Computed values

Within r²SCAN+rVV10, cubic AlF₃ (space group #214) is found to have a frequency of the lowest-lying optic mode at the zone centre of 94 cm-1 and a maximum phonon frequency ω_max at Γ (with NAC) of 728 cm-1.

monoclinic BiBaS₂F (space group #11) was studied in r²SCAN+rVV10, where its frequency of the lowest-lying optic mode at the zone centre equals 29 cm-1, its maximum phonon frequency ω_max at Γ (with NAC) equals 372 cm-1 and its mean polar phonon frequency equals 97 cm-1.

tetragonal In₂ScP₃S₁₂ (space group #82) was studied in r²SCAN+rVV10, where its frequency of the lowest-lying optic mode at the zone centre equals 47 cm-1, its maximum phonon frequency ω_max at Γ (with NAC) equals 577 cm-1 and its mean polar phonon frequency equals 105 cm-1.

Within r²SCAN+rVV10, monoclinic CdCu₂GeS₄ (space group #7) is found to have a frequency of the lowest-lying optic mode at the zone centre of 51 cm-1 and a maximum phonon frequency ω_max at Γ (with NAC) of 392 cm-1.

Within r²SCAN+rVV10, tetragonal GaHgBSe₄ (space group #82) is found to have a frequency of the lowest-lying optic mode at the zone centre of 55 cm-1 and a maximum phonon frequency ω_max at Γ (with NAC) of 601 cm-1.

Within r²SCAN+rVV10, monoclinic Zn₂NH₂F₃ (space group #8) is found to have a frequency of the lowest-lying optic mode at the zone centre of 112 cm-1, a maximum phonon frequency ω_max at Γ (with NAC) of 3534 cm-1 and a mean polar phonon frequency of 177 cm-1.

tetragonal MgP₂O₆ (space group #96) was studied in r²SCAN+rVV10, where its frequency of the lowest-lying optic mode at the zone centre equals 49 cm-1 and its maximum phonon frequency ω_max at Γ (with NAC) equals 1299 cm-1.

Within r²SCAN+rVV10, trigonal RhLiRb₂Br₆ (space group #164) is found to have a frequency of the lowest-lying optic mode at the zone centre of 32 cm-1 and a maximum phonon frequency ω_max at Γ (with NAC) of 339 cm-1.

monoclinic ZnGeCl₄ (space group #14) was studied in r²SCAN+D4, where its frequency of the lowest-lying optic mode at the zone centre equals 26 cm-1, its maximum phonon frequency ω_max at Γ (with NAC) equals 330 cm-1 and its smallest eigenvalue of the total (electronic + ionic) static dielectric tensor equals 7.33.

Within r²SCAN+rVV10, triclinic CaCl₂O₄ (space group #2) is found to have a frequency of the lowest-lying optic mode at the zone centre of 80 cm-1 and a maximum phonon frequency ω_max at Γ (with NAC) of 893 cm-1.

Within r²SCAN+rVV10, tetragonal ZnNa₂Br₄ (space group #121) is found to have a frequency of the lowest-lying optic mode at the zone centre of 25 cm-1, a maximum phonon frequency ω_max at Γ (with NAC) of 245 cm-1 and a mean polar phonon frequency of 47 cm-1.

tetragonal Pb₃IBrF₄ (space group #107) was studied in r²SCAN+rVV10, where its frequency of the lowest-lying optic mode at the zone centre equals 30 cm-1, its maximum phonon frequency ω_max at Γ (with NAC) equals 340 cm-1 and its smallest eigenvalue of the total (electronic + ionic) static dielectric tensor equals 16.19.